With r²SCAN+rVV10 on rescaled rev-vdW-DF2 geometries, we obtain for Zn in place of one Co atom 4.1 Å below the Al/Co-terminated CoAl(110) surface (remark: the same calculation in rev-vdW-DF2 missed its lab check on pure metals; the slab may have a lower magnetic state) an E_sub (Zn from Zn(s), Co to FM Co(s)) of 1.68 eV.
Calculations on cyclo[CH2CH2CH2CHCHCH]* → chd* + H* on Ru(0001) (chd: 1,3-cyclohexadiene) with rev-vdW-DF2 (remark: this method missed its lab check) yield a barrier height from the adsorbed reactant to the transition state of 0.46 eV.
With r²SCAN+rVV10, we obtain for a nonpolar o-phase (Pbcn) Hf0.5Zr0.5O2 (111) film with 3 layers of metal ions and vacuum on both sides (indexed on a 4.9 × 5.7 × 5.2 Å cell, Hf and Zr in alternate planes, bare) (remark: not checked against measurements) a total energy of the corresponding bulk phase relative to the bulk m-phase (P21/c) of 131.9 meV per cation.
Calculations on the bond-breaking attack of water aided by ethylenediamine on the Si–Si bond of the Si model cluster SiH2(SiH3)-SiH3 in aqueous solution (3 further explicit waters, etchant at 1 mol/L, associative path) with ωB97M-V/SMD//B3LYP-D4 (remark: this method missed its lab check) yield a ΔG‡ at 25 °C (maximum rise in G from the reactants or any prior minimum) of 71.6 kJ/mol, a log10 of the reaction rate per bond in 1/s from the Eyring equation at 25 °C with 1 M etchant of 0.2 and a log_10 of the second-order transition-state theory rate constant per bond in M⁻¹ s⁻¹ (25 °C, dilute limit) of 0.2.
Calculations on the gas-phase reaction TiCl4 + cyclo[CH2SiH2CH2SiH2] → Ti(CH2SiH2CH2SiH2Cl)Cl3 (second reactant: a molecular model of a carbosilane ring of two Si; surface modeled: a low-k organosilicate) with ωB97M-V//ωB97X-D3(BJ) (remark: not checked against measurements; another of the model's groups binds in the highest saddle, which may lie too low) yield a H(TS) − H(separated reactants) at 298 K on the singlet (S = 0) surface of 122.1 kJ/mol.
Calculations on the gas-phase fragmentation of WClBr3⁺ to Br⁺ and neutral WClBr2 with ωB97M-V//ωB97X-D3(BJ) (remark: not checked against measurements) yield a 0 K dissociation energy of 6.78 eV.
With r²SCAN+rVV10, we obtain for a capacitor stack at 0 V (film: wurtzite Al0.67Sc0.33N (0001), both electrodes: Zr (0001)) (8 cation planes thick, ordered alloy with zigzag chains of the rarer cation, hcp Zr strained to fit the film, single domain, planes counted from the interface that the polarization points away from) (remark: not checked against measurements; an interface reacted) a cation ⟨q_Bader⟩ in cation layer 1 of 1.45 e, a cation ⟨q_Bader⟩ in cation layer 2 of 2.21 e, a cation ⟨q_Bader⟩ in cation layer 3 of 2.23 e, a cation ⟨q_Bader⟩ in cation layer 4 of 2.23 e, a cation ⟨q_Bader⟩ in cation layer 5 of 2.23 e and a cation ⟨q_Bader⟩ in cation layer 6 of 2.23 e.
With ωB97X-D3(BJ), we obtain for the transition state for the gas-phase protolysis reaction InF3 + HCOOH → In(HCOO)F2 + HF (singlet path) a length of the forming H–F bond of 0.96 Å and a Mayer's bond order for the nascent hydrogen-fluorine bond of 0.86.
With rev-vdW-DF2, we obtain for the reaction SiBr3I* → SiBr2I* + Br* on Si-terminated ZrSi2(021) (axes c < a < b) (remark: this method missed its lab check; the path may rise further; only an estimate, as no saddle converged) a barrier height from the adsorbed reactant to the transition state of 0.04 eV and a transition-state energy relative to the gas-phase reactant of -0.74 eV.
With rev-vdW-DF2//r²SCAN+rVV10, we obtain for the reaction OH(surface) + 1/2 Br2(g) → Br(surface) + 1/2 O2(g) + 1/2 H2(g) on hydroxylated monoclinic HfO2(-111), with 2.3 terminal OH and 2.3 bridging OH per nm², after replacing 0.8 OH per nm² by Br (1.31 nm² cell) (remark: not checked against measurements) an avg. reaction energy, zero to current coverage of 1.46 eV.
With RPBE ΔSCF on r²SCAN+rVV10 geometries, we obtain for an In atom (in CH3In; bonded to C, and to 3 Ir of the surface) of reacted InMe3 (split into CH3In (on Ir) and 2 × CH3 (on Ir)) on (2×2) phase of fcc-site O on Ir(111) at 1/4 ML coverage (coverage 0.98 per nm²) (remark: its lab check passed, but had no case like this; its calibration, in a metal, may not carry over; other products may be lower) an In 3d5/2 BE (vs. EF, one-point calibration to experiment) of 444.18 eV.
Calculations on gaseous GaMe2(GeH3) (name: (germyl)dimethylgallium) with binary-encounter-Bethe (BEB) theory on Hartree-Fock orbitals with an ωB97M-V threshold (remark: not checked against measurements) yield an electron-impact total ionization cross section (TICS) at 10 eV of 0.200 Å², an electron-impact total ionization cross section (TICS) at 12 eV of 0.766 Å², an electron-impact total ionization cross section (TICS) at 15 eV of 2.31 Å², an electron-impact total ionization cross section (TICS) at 20 eV of 5.73 Å², an electron-impact total ionization cross section (TICS) at 30 eV of 10.2 Å² and an electron-impact total ionization cross section (TICS) at 50 eV of 13.3 Å².